## orthorhombic rubidium potassium niobium oxide RbKNb2O6 (space group Amm2, orthorhombic), 1 + 1 superlattice
M08-HX results
calculated band gap: 6.86 eV

## scandium selenide Sc2Se3, 2D sheet, two layers, parallel, Se over Sc
N12-SX results
calculated band gap: 2.22 eV

## orthorhombic Ta-Co-Mo compound TaCoMo (space group Imma, orthorhombic), 1 + 1 superlattice
PBEsol results
calculated band gap: 0.00 eV

## tetragonal platinum boride Pt2B (space group P4/mmm, tetragonal)
HSE12s results
DOS near EF (about ±0.4 eV): 0.223 states/eV per atom

## tetragonal magnesium yttrium silicide Mg2YSi2 (space group I4/mmm, tetragonal)
rSCAN results
DOS near EF (about ±0.4 eV): 0.398 states/eV per atom

## Fe2CuCo2NiCdGa (space group Pmm2), 3 + 3 superlattice
SevenNet-l3i5 (machine-learned potential) results
cell volume per atom: 12.7 A^3/atom

## Gd2NiZn3 (space group Pmm2)
PBEsol results
DOS near EF (about ±0.4 eV): 0.818 states/eV per atom
spin polarisation in the vicinity of the Fermi level: -5.45 %
maximum local spin moment: 6.843 Bohr magnetons

## orthorhombic Nb-Ag-Ir-Cu compound NbAgIrCu (space group Pmmm, orthorhombic)
PET-MAD-S 1.6 (machine-learned potential) results
VRH shear modulus G: 32.54 GPa
Hill-averaged Young's modulus: 91.53 GPa
highest Γ-point phonon frequency of the simulation cell: 201.6 cm-1
Poisson's ratio νH in the Hill approximation: 0.406
longitudinal wave velocity of the polycrystalline aggregate: 4.100 km s⁻¹
transverse elastic wave velocity in the polycrystal: 1.628 km s⁻¹